| crystal | space group | case | method | remark | result |
|---|---|---|---|---|---|
| WReTe4 | P-6m2 | at 3 GPa | DFT-LDA | - | density of states within about 0.2 eV of the Fermi level 0.589 states/eV per atom |
| 1T-PtSe2 | - | [0001] axis strained uniaxially by -2% | r2SCAN meta-GGA | - | density of states within about 0.2 eV of the Fermi level 0.195 states/eV per atom; mean Fermi velocity 4.889 10⁵ m/s |
| orthorhombic ordered Sn0.25Si0.25Ge0.5 | Fmm2 | +3% biaxial strain parallel to (001) | optB88-vdW | - | density of states within about 0.2 eV of the Fermi level 0.095 states/eV per atom; energy relative to the unstrained cell 13.69 meV/atom; mean in-plane stress, positive in tension 2.436 GPa |
| CoIr2Si6 | P-3m1 | +2% uniaxial strain along [1-100] | r2SCAN meta-GGA | - | density of states within about 0.2 eV of the Fermi level 0.320 states/eV per atom |
| trigonal Ge2SbGaTe5 | P3m1 | - | rVV10 | - | density of states within about 0.2 eV of the Fermi level 0.348 states/eV per atom |
| rhombohedral CaHfAs2 | R-3m | -1% biaxial strain parallel to (0001) | GGA-PBEsol | - | density of states within about 0.2 eV of the Fermi level 0.164 states/eV per atom; mean Fermi velocity 6.594 10⁵ m/s; energy relative to the unstrained cell 1.957 meV/atom; mean in-plane stress, positive in tension -1.404 GPa |
| Li3Ge | Fm-3m | - | WC | - | density of states within about 0.2 eV of the Fermi level 0.325 states/eV per atom; mean Fermi velocity 7.619 10⁵ m/s |
| cubic Cs3ErBr6 | Fm-3m | - | GGA-PBEsol | - | density of states within about 0.2 eV of the Fermi level 0.838 states/eV per atom; spin polarisation near the Fermi level -100 %; largest spin moment on one atom 2.743 μB |
| IrPd3Si4 | P4mm | - | WC | - | density of states within about 0.2 eV of the Fermi level 0.208 states/eV per atom |
| Hf2VPtSi4 | Pm | - | r2SCAN meta-GGA | - | density of states within about 0.2 eV of the Fermi level 0.510 states/eV per atom |
| trigonal Ga3N2As | P3m1 | - | GGA-PBEsol | - | density of states within about 0.2 eV of the Fermi level 0.141 states/eV per atom |
| cubic Cs2PdAgF6 | Fm-3m | - | WC | - | density of states within about 0.2 eV of the Fermi level 0.406 states/eV per atom |
| CuZr | Pm-3m | - | rSCAN | - | density of states within about 0.2 eV of the Fermi level 1.368 states/eV per atom; mean Fermi velocity 2.981 10⁵ m/s |
| tetragonal ZrFePdSi2 | I-4m2 | - | GGA-PBE | - | density of states within about 0.2 eV of the Fermi level 0.550 states/eV per atom |
| hexagonal TaAs | P-6m2 | - | GGA-PBE | - | density of states within about 0.2 eV of the Fermi level 0.150 states/eV per atom; mean Fermi velocity 3.830 10⁵ m/s |
| tetragonal Zn2Sb | P4/nmm | at the lattice parameters of Cu2Sb | DFT-LDA | - | density of states within about 0.2 eV of the Fermi level 0.326 states/eV per atom |
| tetragonal Mo2CoNi2 | I4mm | - | AM05 | - | density of states within about 0.2 eV of the Fermi level 1.079 states/eV per atom; spin polarisation near the Fermi level -49.58 %; largest spin moment on one atom 1.111 μB |
| trigonal CuGe2SnO5 | P3m1 | - | GGA-PBE | - | density of states within about 0.2 eV of the Fermi level 0.248 states/eV per atom |
| 1T-TaSe2 | - | -2% biaxial strain parallel to (0001) | rev-vdW-DF2 | - | density of states within about 0.2 eV of the Fermi level 0.480 states/eV per atom; mean Fermi velocity 5.880 10⁵ m/s; energy relative to the unstrained cell 8.768 meV/atom; mean in-plane stress, positive in tension -3.301 GPa |
| Mn2RuNbO6 | R3 | - | GGA-PBEsol | not the ground state | density of states within about 0.2 eV of the Fermi level 0.368 states/eV per atom; spin polarisation near the Fermi level 99.80 %; largest spin moment on one atom 4.245 μB |
| VPt2Se6 | P-3m1 | - | GGA-PBEsol | - | density of states within about 0.2 eV of the Fermi level 0.404 states/eV per atom; spin polarisation near the Fermi level 67.53 %; largest spin moment on one atom 1.427 μB |
| trigonal InGa2Bi3 | P3m1 | - | GGA-PBEsol | - | density of states within about 0.2 eV of the Fermi level 0.140 states/eV per atom |
| monoclinic ZrTi3Si3Ge | Pm | - | PW91 | - | density of states within about 0.2 eV of the Fermi level 0.312 states/eV per atom |
| monoclinic NbSnSe2Te2 | P2/m | - | GGA-PBE | - | density of states within about 0.2 eV of the Fermi level 0.471 states/eV per atom |